NaCaIrH6 [F-43m, No. 216] was studied in DFT-r2SCAN, where its elastic shear modulus equals 32 GPa and its Young's modulus equals 79 GPa.
Ca3Cu2Sn2P4 [P-3m1, No. 164] was studied in r2SCAN+rVV10, where its bulk modulus B_0 equals 51 GPa.